Computed values

In3BiSb2S6 (Cm) / HSE06 (remark: doubtful: it includes the strain energy of another functional's geometry) / energy relative to the composition-weighted average of InBiS2 and InSbS2 in their R3m forms: -4.976 meV per atom